the gas-phase dissociative ionization e⁻ + ZrS2 → ZrS + S⁺ + 2 e⁻ by ωB97M-V//ωB97X-D3(BJ) (remark: not checked against measurements; a ground state's spin is unsure; spin-contaminated) => thermodynamic energy threshold E_thr at 0 K 15.40 eV
gas-phase dissociative electron attachment e⁻ + ZrF(NMe2) → Zr(NMe2) + F⁻ by r2SCAN-D4//ωB97X-D3(BJ) (remark: not checked against measurements; a ground state's spin is unsure) => thermodynamic energy threshold E_thr at 0 K 3.64 eV
dissociative attachment process e + CoH2F → F⁻ + CoH2 in the gas phase by ωB97M-V//ωB97X-D3(BJ) (remark: not checked against measurements; a ground state's spin is unsure; a species has a lower, rearranged form) => thermodynamic energy threshold E_thr at 0 K -0.08 eV
the gas-phase dissociative electron attachment e⁻ + YCl2(SMe) → YCl2⁻ + SMe by PBE0-D3(BJ)//ωB97X-D3(BJ) (remark: not checked against measurements) => thermodynamic energy threshold E_thr at 0 K 2.33 eV
gas-phase dissociative ionization e⁻ + Se(NH2)(OiPr) → Se(OiPr)⁺ + NH2 + 2 e⁻ by PBE0-D3(BJ)//ωB97X-D3(BJ) (remark: not checked against measurements) => thermodynamic energy threshold E_thr at 0 K 10.85 eV
gas-phase electron-impact dissociative ionization SnF3I + e⁻ → I⁺ + SnF3 + 2e⁻ by PBE0-D3(BJ)//ωB97X-D3(BJ) (remark: not checked against measurements) => thermodynamic energy threshold E_thr at 0 K 12.83 eV
gas-phase dissociative electron attachment e⁻ + Zr(NH2)(NMe2)2 → Zr(NH2)(NMe2)⁻ + NMe2 by r2SCAN-D4//ωB97X-D3(BJ) (remark: not checked against measurements) => thermodynamic energy threshold E_thr at 0 K 3.45 eV
gas-phase ion-pair formation e⁻ + AlH2(iBu) → AlH(iBu)⁺ + H⁻ + e⁻ by r2SCAN-D4//ωB97X-D3(BJ) (remark: not checked against measurements) => thermodynamic energy threshold E_thr at 0 K 8.95 eV